Calculated properties

Compound, Symmetry, Case, Method, Result
Ac2O3, P-3m1, -1% biaxial strain in the (0001) plane, OFR2, electron effective mass m* 0.32 m₀
In8CoZr2, "P4/mmm, #123", -, PET-OMat-S (machine-learned potential), atomic volume 22.0 Å³/atom
CrGaB2O6, R-3, spins up-up-down, r²SCAN, maximum local spin moment 2.880 Bohr magnetons; total energy with respect to the solution started from parallel spins 0.456 meV per Cr atom
Hf2C, "P-3m1, #164", -, GGA-PBEsol, "near-Fermi-level density of states (DOS, window half-width ≈ 0.2 eV) 0.650 states/eV per atom; average electron speed at the Fermi level 3.351 10⁵ m/s"
Li6Ta7, "R-3m, #166", -, N12, "near-Fermi-level density of states (DOS, window half-width ≈ 0.4 eV) 0.800 states/eV per atom"
La3AsOS2, "C2/m, #12", -, r²SCAN, atomic volume 25.3 Å³/atom
Mg4Hg2S3Se3, "P3m1, #156", -, GGA-PBEsol, formation energy from the elements -0.91 eV atom⁻¹
Zr4NiPd3P4, Fmm2, -, r2SCAN+rVV10, atomic volume 19.0 Å³/atom